Simulation summary

The reaction O-H* + InMe3 → O-InMe2* + CH4 (first ligand exchange) on OH/H-terminated GaAs(110), with one OH per surface Ga and one H per surface As (surface supercell of 1.35 nm²) was studied in r²SCAN+rVV10, where its transition-state Bader charge of the reacting H atom equals 0.51 e, its transition-state Bader charge of the reacting In atom equals 1.43 e and its transition-state Bader charge of the reacting C atom equals -0.43 e.